Zr(10-10) [P6$_{3}$/mmc]/GeAsSe(001) [Pnna] interface / r2SCAN+rVV10 (remark: this method failed a lab check: work of separation) / work per unit area to separate the interface into two free surfaces 2.79 J/m2
BaSi$_{2}$O$_{5}$(100) [Pnma]/GaO$_{2}$H(100) [Pnma] interface / r2SCAN+rVV10 / work per unit area to separate the interface into two free surfaces 0.36 J/m2 / minimum interfacial distance 2.49 Å / interfacial dipole shift -1.15 eV
BAs(110) [F-43m]/AlInAs$_{2}$(112) [P-4m2] [zincblende (110)] interface / r2SCAN+rVV10 / work per unit area to separate the interface into two free surfaces 1.39 J/m2 / minimum interfacial distance 2.06 Å / interfacial dipole shift 0.69 eV
Er(0001) [P6$_{3}$/mmc]/NbRh$_{3}$(111) [Pm-3m] interface / r2SCAN+rVV10 / work per unit area to separate the interface into two free surfaces 4.23 J/m2 / minimum interfacial distance 2.59 Å / contact potential difference V$_{CPD}$ -1.67 eV
CdZnTe$_{2}$(100) [P-4m2] [zincblende (110)]/YF$_{3}$(010) [Pnma] interface / r2SCAN+rVV10 / work per unit area to separate the interface into two free surfaces 0.32 J/m2 / minimum interfacial distance 2.59 Å / interfacial dipole shift 0.09 eV
RuAl(110) on CdF2(111) (fluorite structure) / r2SCAN+rVV10 (remark: this method failed its lab check) / reversible work per unit area to separate the interface into two free surfaces 0.97 J/m2 / metal–substrate work of adhesion W$_{a}$ (not exceeding 2σ_metal) 0.97 J/m2 / contact angle 130 degrees
Pt(111)/CaF$_{2}$(111) / r2SCAN+rVV10 (remark: this method failed a lab check: a work of adhesion's change between two substrates) / reversible work per unit area to separate the interface into two free surfaces 0.51 J/m2 / metal–substrate work of adhesion W$_{a}$ (not exceeding 2σ_metal) 0.51 J/m2 / contact angle 139 degrees
Pnma NiSi(111) on P63/mmc V2GaC(0001) / r2SCAN+rVV10 / work per unit area to separate the interface into two free surfaces 4.88 J/m2 / minimum interfacial distance 2.40 Å / contact potential difference V$_{CPD}$ -0.08 eV
Sr$_{2}$B$_{2}$O$_{5}$(100) [P2$_{1}$/c]/B$_{6}$As(01-12) [R-3m] interface / r2SCAN+rVV10 / work per unit area to separate the interface into two free surfaces 1.58 J/m2 / minimum interfacial distance 1.49 Å / interfacial dipole shift -4.30 eV
AlGaAs$_{2}$(112) [P-4m2] [zincblende (110)]/CdSnP$_{2}$(110) [I-42d] interface, lattice match 3 / r2SCAN+rVV10 / reversible work per unit area to separate the interface into two free surfaces 1.73 J/m2 / minimum distance across the interface 2.34 Å / potential step due to the interface dipole 0.03 eV
CaGeN$_{2}$(100) [I-42d]/TiS$_{3}$(101) [P2$_{1}$/m] interface / r2SCAN+rVV10 / work per unit area to separate the interface into two free surfaces 1.29 J/m2 / minimum interfacial distance 1.69 Å / interfacial dipole shift -0.17 eV
In(101) on Al-ended Ti3AlC2(0001) (312 MAX structure) / r2SCAN+rVV10 / reversible work per unit area to separate the interface into two free surfaces 1.56 J/m2 / metal–substrate work of adhesion W$_{a}$ (not exceeding 2σ_metal) 1.03 J/m2 / contact angle 0 degrees / equilibrium interfacial distance d$_{0}$ 2.56 Å
Au(111)/B-terminated ScB$_{2}$(11−21) / r2SCAN+rVV10 / reversible work per unit area to separate the interface into two free surfaces 2.99 J/m2 / metal–substrate work of adhesion W$_{a}$ (not exceeding 2σ_metal) 2.45 J/m2 / contact angle 0 degrees / equilibrium interfacial distance d$_{0}$ 1.62 Å
TiAlN$_{2}$(001) [P4/mmm] [rock salt (100)]/TaIr$_{3}$(100) [Pm-3m] interface / r2SCAN+rVV10 / work per unit area to separate the interface into two free surfaces 3.96 J/m2 / minimum interfacial distance 2.38 Å / contact potential difference V$_{CPD}$ -3.42 eV
Nd(0001) [P6$_{3}$/mmc]/SiO$_{2}$(101) [I-42d] interface / r2SCAN+rVV10 (remark: this method failed a lab check: work of separation) / work per unit area to separate the interface into two free surfaces 1.73 J/m2
Sc(0001)/Nb$_{2}$C(01−12) / r2SCAN+rVV10 / reversible work per unit area to separate the interface into two free surfaces 3.42 J/m2 / metal–substrate work of adhesion W$_{a}$ (not exceeding 2σ_metal) 3.00 J/m2 / contact angle 0 degrees / equilibrium interfacial distance d$_{0}$ 1.78 Å
Er$_{2}$O$_{2}$Se(0001) [P-3m1]/GeSb$_{2}$Te$_{4}$(0001) [R-3m] interface / r2SCAN+rVV10 / work per unit area to separate the interface into two free surfaces 0.32 J/m2 / minimum interfacial distance 3.24 Å / interfacial dipole shift 0.09 eV
P63/mmc V2AlC(0001) on Fm-3m PbSe(111) / r2SCAN+rVV10 (remark: this method failed a lab check: work of separation) / work per unit area to separate the interface into two free surfaces 2.69 J/m2
YCuS$_{2}$(100) [Pnma]/WS$_{2}$(0001) [P6$_{3}$/mmc] interface / r2SCAN+rVV10 / work per unit area to separate the interface into two free surfaces 0.21 J/m2 / minimum interfacial distance 3.12 Å / interfacial dipole shift 0.03 eV
Sr$_{2}$Si(100) [Pnma]/HfO$_{2}$(111) [Fm-3m] interface / r2SCAN+rVV10 / work per unit area to separate the interface into two free surfaces 0.70 J/m2 / minimum interfacial distance 2.48 Å / interfacial dipole shift -0.63 eV
NbTe$_{4}$(100) [P4/mcc]/ThNi$_{2}$(0001) [P6/mmm] interface / r2SCAN+rVV10 / work per unit area to separate the interface into two free surfaces 2.01 J/m2 / minimum interfacial distance 2.42 Å / contact potential difference V$_{CPD}$ -0.10 eV
P4/nmm BiOF(001) on Fm-3m SnTe(110) / r2SCAN+rVV10 / work per unit area to separate the interface into two free surfaces 0.33 J/m2 / minimum interfacial distance 2.76 Å / interfacial dipole shift -0.16 eV
Nb$_{3}$Au(111) [Pm-3n]/TiSi(001) [Pnma] interface / r2SCAN+rVV10 / work per unit area to separate the interface into two free surfaces 3.98 J/m2 / minimum interfacial distance 2.49 Å / contact potential difference V$_{CPD}$ 0.01 eV
I-42d CdGeAs2(110) on I-42d AgAlSe2(110), fit 3 / r2SCAN+rVV10 / reversible work per unit area to separate the interface into two free surfaces 0.63 J/m2 / minimum distance across the interface 2.40 Å / potential step due to the interface dipole -0.16 eV
Pm-3m ErMg(111) on P21/c La2SiO5(010) / r2SCAN+rVV10 (remark: this method failed a lab check: work of separation) / work per unit area to separate the interface into two free surfaces 1.63 J/m2
ZnGeAs$_{2}$(110) [I-42d]/Ca$_{2}$V$_{2}$O$_{7}$(001) [P-1] interface / r2SCAN+rVV10 / work per unit area to separate the interface into two free surfaces 0.47 J/m2 / minimum interfacial distance 1.84 Å / interfacial dipole shift -0.39 eV
Na$_{2}$S$_{5}$(011) [Pnma]/Bi$_{2}$O$_{3}$(010) [P2$_{1}$/c] interface / r2SCAN+rVV10 / work per unit area to separate the interface into two free surfaces 0.32 J/m2 / minimum interfacial distance 2.21 Å / interfacial dipole shift 0.19 eV
Cr$_{2}$AlC(0001) [P6$_{3}$/mmc]/La$_{2}$O$_{3}$(0001) [P-3m1] interface / r2SCAN+rVV10 (remark: this method failed a lab check: work of separation) / work per unit area to separate the interface into two free surfaces 2.02 J/m2
Pb(001) on Mo2B(101) (CuAl2 structure) / r2SCAN+rVV10 / reversible work per unit area to separate the interface into two free surfaces 2.25 J/m2 / metal–substrate work of adhesion W$_{a}$ (not exceeding 2σ_metal) 0.93 J/m2 / contact angle 0 degrees / equilibrium interfacial distance d$_{0}$ 1.87 Å
AgCl(110) [Fm-3m]/CaSO$_{4}$(001) [Cmcm] interface / r2SCAN+rVV10 / work per unit area to separate the interface into two free surfaces 0.54 J/m2 / minimum interfacial distance 2.27 Å / interfacial dipole shift 0.38 eV
Pm-3m Na3OCl(110) on P42/nmc ZrO2(100) / r2SCAN+rVV10 / work per unit area to separate the interface into two free surfaces 1.68 J/m2 / minimum interfacial distance 2.08 Å / interfacial dipole shift -3.59 eV
Ag(111) on TaN(10−11) (ε-TaN structure) / r2SCAN+rVV10 / reversible work per unit area to separate the interface into two free surfaces 2.03 J/m2 / metal–substrate work of adhesion W$_{a}$ (not exceeding 2σ_metal) 2.03 J/m2 / contact angle 51 degrees / equilibrium interfacial distance d$_{0}$ 1.88 Å